Computed values

Al2HgO4 in I-4, #82
functional: r2SCAN meta-GGA
ab-plane effective electron mass: 0.38 m₀
electron m* (∥ c): 0.43 m₀

MgY8S4 in I4/m, #87
functional: r²SCAN+rVV10
remark: metallic, and in good metals electrons carry most of the heat
Pugh ratio (K/G): 1.62
compressional wave velocity: 5.18 km/s
vt: 3.01 km/s
Debye sound velocity vD: 3.34 km/s
Debye temperature: 338 K
glass limit of κ_lat: 0.72 W/m-K

ZrKS2 in R-3m, #166
functional: r2SCAN meta-GGA
unscreened intraband plasma energy: 3.65 eV
unscreened plasma energy (minimum over polarisation directions): 1.06 eV
lowest plasmon energy ħω_pl: 1.74 eV
interband absorption onset energy: 2.65 eV
extent of the optically clear region above the plasmon energy: 0.90 eV
solar absorptance of an opaque sample: 63 %

Ga8InMg2 in P4/mmm, #123
functional: r2SCAN meta-GGA
electric field gradient Vzz at Mg: 0.02 ×10²¹ V/m²
electric field gradient Vzz at In: -4.64 ×10²¹ V/m²
asymmetry parameter of the electric field gradient at In: 0.00
magnitude of the In quadrupole coupling constant: 86.5 MHz
highest-frequency In NQR line: 14.4 MHz

ZnHf4 in I4/mmm, #139
functional: r2SCAN meta-GGA
interband imaginary permittivity ε″ at 0.5 eV: 47
interband imaginary permittivity ε″ at 0.75 eV: 40
interband imaginary permittivity ε″ at 1 eV: 38
interband imaginary permittivity ε″ at 1.25 eV: 30
interband imaginary permittivity ε″ at 1.5 eV: 24
interband imaginary permittivity ε″ at 2 eV: 17

VFeNaSe3 in P21/m, #11
functional: r2SCAN meta-GGA
Fe 3d orbital occupancy per atom: 6.5
mean energy of the filled iron 3d states measured from the Fermi level: -3.24 eV
V 3d orbital occupancy per atom: 3.7
mean energy of the filled vanadium 3d states measured from the Fermi level: -1.86 eV
Se 4p orbital occupancy per atom: 4.8
mean energy of the filled selenium 4p states measured from the Fermi level: -3.12 eV

Cu4PdZr in F-43m, #216
functional: r2SCAN meta-GGA
ratio of absorption cross-section to particle volume for a small sphere suspended in water at wavelengths of 400 to 700 nm: 15 μm²/μm³
ratio of absorption cross-section to particle volume for a small sphere suspended in water at wavelengths of 700 to 1350 nm: 6.6 μm²/μm³

double perovskite BiLaSr2O6
functional: r²SCAN shifted to the HSE06 gap
direct-transition absorption onset at α = 1 × 10⁴ cm⁻¹: 4.04 eV
theoretical absorption threshold measured from the band-gap energy: 0.54 eV
direct-transition absorption onset at α = 10 × 10⁴ cm⁻¹: 4.30 eV
589 nm absorption coefficient due to k-conserving transitions: 0.00 per μm
η_max of an ideal 0.5 μm thick solar cell (direct transitions only): 0.0 %

K2CsIBr4 in C2/c, #15
functional: r²SCAN+rVV10
electric field gradient Vzz at Cs: -9.09 ×10²¹ V/m²
asymmetry parameter of the electric field gradient at Cs: 0.59
magnitude of the Cs quadrupole coupling constant: 0.754 MHz
highest-frequency Cs NQR line: 0.156 MHz
electric field gradient Vzz at I: 177 ×10²¹ V/m²
asymmetry parameter of the electric field gradient at I: 0.02

C6H13O3P in P21/m, #11
functional: r²SCAN+rVV10 shifted to the HSE06 gap
static refractive index n(0): 1.58
electronic part of the relative permittivity (εel): 2.51
refractive index n (λ = 589 nm): 1.60
long-wavelength Δn: 0.023
Δn(589 nm): 0.023
Abbe number: 73

ScCaTlCl6 in P-31c, #163
functional: HSE06 hybrid DFT
theoretical Eg^dir: 4.59 eV
theoretical band gap including spin-orbit coupling: 4.39 eV
theoretical minimum vertical band gap in the presence of SOC: 4.48 eV

Be2CoBr6 in C2/c
functional: r²SCAN+U+rVV10
conduction-band density-of-states effective mass: 23 m₀
NC (300 K): 2.7e+21 cm^-3
ΔE to next CB (same spin): 0.04 eV
hole effective mass: 3.9 m₀
density of states effective mass of holes: 8.1 m₀
Nv at 300 K: 5.7e+20 cm^-3